Simulation summary

Crystal	Symmetry	System	Theory	Remark	Magnetization M [μB/atom]
Hf4VS6Se4	P3m1	-	LDA	-	0.1
Cs2RuBr2Cl4	I4/mmm	-	r²SCAN	-	0.2
VSn2S5Se	P3m1	lattice fixed to that of ZrSn2S5Se	HSE06+D3(BJ)	-	0.1
Re3Se4Te2	P-3m1	-	r2SCAN+rVV10	-	0.5
Sc2MnFeAu8	I4/mmm	-	HSEsol	-	0.7
zinc-blende MnTe	-	-	GGA-PBEsol	-	2.4
VSe	P63/mmc	+1% uniaxial strain along [0001]	GGA-PBEsol	not the ground state	1.0
SnHfV2S8	P2/m	-	rVV10	-	0.1
WCu3	Pm-3m	-	HSE03	-	0.5
RuCo5	P-62m	-	r²SCAN	-	1.7
CaMn2P2	P-3m1	-	HSE	-	2.0
TiPd2Zn3	P4mm	-	HSE	-	0.2
NbVMo2Se8	Pmm2	-	rVV10	-	0.1
CrN	P-62m	-	HSE	-	0.7
NaMoCl6	R-3	-	r2SCAN+SOC	-	0.1
CrIr3	Pm-3m	-	WC	-	0.3